Computed values

Compound  Case  Method  Remark  Result
T-phase (P42/nmc) ZrO₂ (100) film with 8 layers of metal ions and vacuum on both sides  planes indexed using lattice constants 3.6, 3.6, 5.2 Å, after adsorption of 3 HF on each face of the 37 Å² cell  r2SCAN+rVV10  not checked against measurements; it may have no barrier to the lower form; rough, as the bare film leaves this phase; only metastable  average adsorption energy E_ads per HF molecule, referenced to the clean slab (negative if favourable) -1.823 eV
substrate-free HfO₂ film with a thickness of 6 cation layers, cut parallel to the (001) plane of the polar Pca21 crystal  polar axis [001], 26 Å² surface cell with 1 × (N substituted for O on the P+ surface, H⁺ adsorbed on the P− surface)  PBEsol on r2SCAN+rVV10 geometries  not checked against measurements; rough, as the bare film leaves this phase  total-energy change from the pristine slab per charge pair introduced at the surfaces, with NH₃ as reactant and H₂O as product (negative = exothermic) 2.703 eV
a free-standing (001) film of 4 cation layers cut from polar orthorhombic (Pca21) Hf0.5Zr0.5O2  polar axis c, Hf and Zr in alternate planes, 1×2 cell, with 1 × (O²⁻ added on the positive face and O²⁻ taken off on the negative face) per 53 Å² cell  r2SCAN+rVV10  not checked against measurements; it may have no barrier to the lower form; rough, as the bare film leaves this phase; only metastable  formation energy per surface charge pair, referenced to the bare film (negative values are favorable) 2.971 eV